DFT results

α-In$_{2}$Se$_{3}$ homobilayer in the AcBbA BcCaB configuration with both tetrahedrally coordinated sides at the interface, biaxial strain of -2%, stacking sequence read from the bottom up, capital letters denote anions
functional: HSE06 on r2SCAN+rVV10 geometries
remark: not checked against measurements; a layer's own planes slip at some shifts, so it may keep its form only by symmetry
valence band maximum relative to the vacuum above (at 0.22 of the way from Γ to M): -6.814 eV
share of the valence band maximum on layer 1 from the bottom: 4 %
share of the valence band maximum on layer 2 from the bottom: 96 %
conduction band minimum relative to the vacuum above (at Γ): -5.495 eV
share of the conduction band minimum on layer 1 from the bottom: 49 %
share of the conduction band minimum on layer 2 from the bottom: 51 %

CoSi2 (Fm-3m), randomly placed interstitial H atoms, 12.1 per 100 lattice sites
functional: LDA on PBEsol geometries
remark: not fully relaxed
density of states at the Fermi level: 0.23 states/(eV atom)

freestanding (111)-oriented monoclinic ZrO$_{2}$ (P21/c) thin film with a thickness of 3 cation layers, with 4 adsorbed H$_{2}$O per face in a 49 Å² surface unit cell
functional: r2SCAN+rVV10
remark: not checked against measurements; sensitive to the arrangement of H; the k-mesh can miss a band edge
electron affinity (from the bulk band edge, mean of both faces): 2.22 eV

gas-phase dissociative electron attachment e⁻ + ZnMe(NSi2H6) → Zn(NSi2H6)⁻ + CH3
functional: r2SCAN-D4//ωB97X-D3(BJ)
remark: not checked against measurements
thermochemical threshold energy at 0 K: 1.00 eV